Within optPBE-vdW, As<sub>Te</sub> (site 5 of 6) in a sheet of Bi<sub>2</sub>SbGaTe<sub>6</sub> (1 in 12) is found to have a calculated gap between filled and empty levels of 0.000 eV. Within OFR2, Sn<sub>Al</sub> in Rh<sub>6</sub>Al<sub>2</sub>B (rhodium aluminum boride) (Fm-3m) (1 in 8) is found to have a density of states within about 0.4 eV of the Fermi level of 0.736 states/eV per atom. Within PET-OMat-S (machine-learned potential), V<sub>2</sub>Se<sub>3</sub> (vanadium selenide) (P-1) (remark: not the ground state) is found to have a shear modulus (Hill average) of 38.36 GPa, a Young's modulus (Hill average) of 83.11 GPa, a Poisson's ratio (Hill average) of 0.083, a longitudinal speed of sound in a polycrystal of 3.761 km/s, a transverse speed of sound in a polycrystal of 2.536 km/s and an elastic Debye temperature of 309.6 K. Within HSE06+D3(BJ), P<sub>Se</sub> in WMoS<sub>3</sub>Se (P-3m1) (1 in 6) is found to have a calculated gap between filled and empty levels of 0.000 eV. A (110) slab of Ti<sub>2</sub>Pd<sub>2</sub>AlSb (titanium palladium aluminum antimonide) (I-42d) (4.3 Å film) was studied in mBEEF (remark: doubtful: it includes the strain energy of another functional's geometry), where its surface energy equals 1.62 J/m². Within DFT (PBEsol), Mn<sub>Cu</sub> in intermetallic Pt<sub>2</sub>CuAl (P4/mmm) (12.5% Mn) is found to have a lattice constant a of 3.947 Å, a lattice constant c of 3.513 Å, a mean distance from the doped site to its 12 nearest neighbours of 2.705 Å and a change in volume per atom of 0.548 %. PbHg<sub>3</sub>Se<sub>4</sub> (lead mercury selenide) (Pmn2<sub>1</sub>) was studied in SevenNet-0+D3(BJ) (machine-learned potential), where its volume equals 31.7 Å³ per atom. Within DFT (PBEsol), a (110) slab of intermetallic VMn<sub>2</sub>Co (Fm-3m) (6.0 Å film) (remark: doubtful) is found to have a density of states within about 0.2 eV of the Fermi level of 1.167 states/eV per atom, a spin polarisation near the Fermi level of -7.53 % and a largest spin moment on one atom of 2.596 μB. Within r2SCAN meta-GGA, the (010) surface of Ni2GaS3 (Cc) (5.4 Å film) is found to have a mean distance to the nearest neighbour of 2.199 Å, a distance between the film's outermost nuclei of 4.175 Å and a shortest distance between two atoms of 2.138 Å. Within DFT (PBEsol), corundum-type divanadium trioxide (R-3c) is found to have a density of states within about 0.4 eV of the Fermi level of 0.513 states/eV per atom, a spin polarisation near the Fermi level of 22.93 % and a largest spin moment on one atom of 0.870 μB. As measured, it has an ordered moment of 1.2 μB (for V). A (100) slab of ScRu<sub>2</sub>P<sub>2</sub> (scandium ruthenium phosphide) (I4/mmm) (6.0 Å film) was studied in DFT (PBEsol), where its calculated band gap equals 0.00 eV. Within r2SCAN meta-GGA, a (110) slab of intermetallic Hf<sub>3</sub>TaMn<sub>4</sub> (P4/mmm) (8.7 Å film) is found to have a density of states within about 0.2 eV of the Fermi level of 0.792 states/eV per atom, a spin polarisation near the Fermi level of -31.21 % and a largest spin moment on one atom of 3.350 μB. Within HSE06 hybrid DFT, Se substituting for N in Ti2AlN (P63/mmc) (1 in 8) is found to have a substitution energy of 5.04 eV. A (110) slab of β-dicobalt diphosphate (10.0 Å film) was studied in HSE12, where its largest spin moment on one atom equals 2.753 μB. Within HISS, a (11-20) slab of Y<sub>5</sub>CN<sub>4</sub> (R-3m) (6.9 Å film) (remark: doubtful: it includes the strain energy of another functional's geometry) is found to have a surface energy of 2.12 J/m². Within HSE06 hybrid DFT, a (11-20) slab of Zr<sub>2</sub>TaMoC<sub>4</sub> (zirconium tantalum molybdenum carbide) (R3m) (4.8 Å film) is found to have a work function of 3.61 eV. Zn<sub>Ge</sub> in SrMg<sub>6</sub>Ge<sub>2</sub> (strontium magnesium germanide) (P4/mmm) (1 in 8) was studied in r2SCAN meta-GGA, where its lattice constant a equals 4.467 Å, its lattice constant c equals 10.41 Å, its mean distance from the doped site to its 5 nearest neighbours equals 2.716 Å and its change in volume per atom equals 0.045 %. An ultrathin sheet of Cu<sub>2</sub>MoSe<sub>4</sub> (copper molybdenum selenide) (I-42m) (1 layer) was studied in r2SCAN meta-GGA, where its electron affinity equals 4.35 eV. Within r2SCAN meta-GGA, neutral Rb<sub>i</sub> in hcp elemental rubidium (36-atom cell, from the pure elements) is found to have a formation energy of 0.60 eV. A (010) slab of NiSbO<sub>2</sub> (C222<sub>1</sub>) (8.4 Å film) was studied in r2SCAN meta-GGA (remark: doubtful), where its work function equals 4.19 eV. Within PET-OMat-S (machine-learned potential), Fe<sub>2</sub>PdAl<sub>2</sub>B<sub>2</sub> (iron palladium aluminum boride) (Cmmm) (remark: without LO-TO splitting) is found to have a highest zone-center phonon frequency of 858 cm⁻¹. Within optB88-vdW, the (001) surface of KHgS (C2/m) (7.1 Å film) is found to have an electron affinity of 2.24 eV. Within MACE-MPA-0 (machine-learned potential), intermetallic IrRhCoNi (R3m) is found to have a volume of 12.9 Å³ per atom. Within r2SCAN+SOC, Br<sub>I</sub> (2-fold site) in a sheet of scandium oxyiodide (12.5% Br) (remark: doubtful) is found to have an electron affinity of 3.76 eV.